Calculated properties

r2SCAN run on Ti2RuNiSb2 (space group I-42d, no. 122) finished: formation enthalpy = -0.70 eV/atom
PBEsol run on UNi5Si3 (space group P4/mmm) finished: formation enthalpy = -0.52 eV/atom
PBEsol run on Mg2Zn5O7 (space group Imm2, no. 44), Imm2 ordering, 29% unlike pairs finished: formation enthalpy = -1.83 eV/atom
r2SCAN run on NaAgSe (space group Cmme, no. 67) (remark: doubtful: it includes the strain energy of another functional's geometry) finished: formation enthalpy = -0.68 eV/atom
r2SCAN run on Ag2PtI3Br (space group Amm2, no. 38) finished: formation enthalpy = -0.28 eV/atom
LAK run on Ta3Cr5 (space group P4/mmm, no. 123) (remark: doubtful: it includes the strain energy of another functional's geometry) finished: formation enthalpy = 0.37 eV/atom
N12 run on TaTi2Cr4Mo (space group Pmmm, no. 47) finished: formation enthalpy = 0.09 eV/atom
PBEsol run on ZrFe2Ge (space group Fm-3m, no. 225) finished: formation enthalpy = -0.42 eV/atom
HSE06 run on Al5P2AsSb2 (space group Cc, no. 9) finished: formation enthalpy = -0.49 eV/atom
PET-MAD-S 1.6 (machine-learned potential) run on In5P3As2 (space group C2) finished: formation enthalpy = -0.38 eV/atom
r2SCAN+SOC run on Rh7In (space group Fm-3m, no. 225) finished: formation enthalpy = -0.10 eV/atom
r2SCAN+D3(BJ) run on LaFCl2 (space group R3m, no. 160) finished: formation enthalpy = -3.39 eV/atom
r2SCAN+SOC run on Ca3Hg2As4 (space group C2/m) (remark: doubtful: it includes the strain energy of another functional's geometry) finished: formation enthalpy = -0.87 eV/atom
HSE06 run on HfTi3C2N2 (space group R-3m, no. 166) finished: formation enthalpy = -1.41 eV/atom
OFR2 run on ScZr2As (space group Cmcm, no. 63) finished: formation enthalpy = -0.76 eV/atom
PET-OMat-S (machine-learned potential) run on Sc6Bi2SbS3 (space group C2/m, no. 12) finished: formation enthalpy = -1.25 eV/atom
WC run on CsHP2MoO9 (space group P21/c, no. 14) (remark: doubtful: it includes the strain energy of another functional's geometry) finished: formation enthalpy = -2.10 eV/atom
rVV10 run on C2H6Hg (space group P21/c, no. 14) finished: formation enthalpy = -0.05 eV/atom
r2SCAN run on CrIr3 (space group Cmcm, no. 63) (remark: doubtful: a missing or small moment may come from starting with too little spin, or none) finished: formation enthalpy = -0.16 eV/atom
HSE06 run on CaInI3 (space group P21/m, no. 11) (remark: doubtful: it includes the strain energy of another functional's geometry) finished: formation enthalpy = -1.33 eV/atom
N12 run on InGaS3 (space group R3m, no. 160) (remark: doubtful: it includes the strain energy of another functional's geometry) finished: formation enthalpy = -0.44 eV/atom
PET-OMat-S (machine-learned potential) run on RbIn2TiCl6 (space group R3, no. 146) finished: formation enthalpy = -1.53 eV/atom
PBEsol run on CaFeAgSi2 (space group I-4m2, no. 119) (remark: not the ground state) finished: formation enthalpy = -0.31 eV/atom
OFR2 run on Hf6CoS2 (space group P-62m, no. 189) finished: formation enthalpy = -0.74 eV/atom
PBEsol run on LuFeSi (space group Pnma) finished: formation enthalpy = -0.68 eV/atom
PBEsol run on TiFeSi2 (space group Fm-3m, no. 225) finished: formation enthalpy = -0.32 eV/atom
HSE06 run on NaBaTeF (space group P4/nmm, no. 129) finished: formation enthalpy = -2.41 eV/atom
PBEsol run on BaSrTl2I6 (space group R3) finished: formation enthalpy = -1.44 eV/atom
BEEF-vdW run on ordered K0.5Na2.5As (space group Immm, no. 71) finished: formation enthalpy = -0.37 eV/atom
PBEsol run on BeFeSi (space group I4mm) finished: formation enthalpy = -0.49 eV/atom
PET-OMat-S+D3(BJ) (machine-learned potential) run on C10H4Cl2N4Se4 (space group P21/c, no. 14) (remark: doubtful: it relaxed to a cell whose proportions differ from the given one's by over 8%) finished: formation enthalpy = 0.11 eV/atom
PBEsol run on TaCu5 (space group P4/mmm) finished: formation enthalpy = 0.06 eV/atom